* cubic Hf3ZrC (space group Pm-3m, No. 221): DFT (LDA) E_form -0.3 eV per atom
* tetragonal CuMn2InTe4 (space group I-42m, No. 121): MACE-MPA-0+D3(BJ) (machine-learned potential) E_form -0.1 eV per atom
* trigonal Mg3ZnO4 (space group P3m1, No. 156): rMS-RPBEl E_form -2.2 eV per atom
* Sr3CaO4 (space group Pm-3m): rSCAN E_form -3.0 eV per atom